Calculated properties

We ran rev-vdW-DF2 on orthorhombic Ge2C3 in Imm2 and found that its formation energy is 0.73 eV/atom. When tetragonal La3Au2 in P4/mbm is calculated with AM05 (remark: doubtful: it includes the strain energy of another functional's geometry), the formation energy is -0.59 eV/atom. When Cr3Fe in Pm-3n is calculated with PET-OMat-S (machine-learned potential), the formation energy is 0.05 eV/atom. When monoclinic C4Cl2F6Te in C2/c is calculated with SG4 (remark: doubtful: it includes the strain energy of another functional's geometry), the formation energy is -0.76 eV/atom. When tetragonal TiCo4Ge3 in I4/mmm is calculated with PBEsol, the formation energy is -0.32 eV/atom. When tetragonal HfPd5Al4 in P4/mmm is calculated with HSE06, the formation energy is -0.97 eV/atom. We ran mBEEF on rhombohedral Hf2MnFe3 in R-3m (remark: doubtful: it includes the strain energy of another functional's geometry) and found that its formation energy is -0.25 eV/atom. When hexagonal BaNi2Ge in P6_3/mmc is calculated with PBEsol, the formation energy is -0.39 eV/atom.